Computed values

Crystal	Symmetry	Case	Method	Change in electron potential energy across the fault in the direction of the cation face [eV]
BAs	F-43m	intrinsic stacking fault on (111), under 3% tensile strain along the plane's normal, counting the work against that constant stress	HSE06 on r2SCAN geometries	-0.044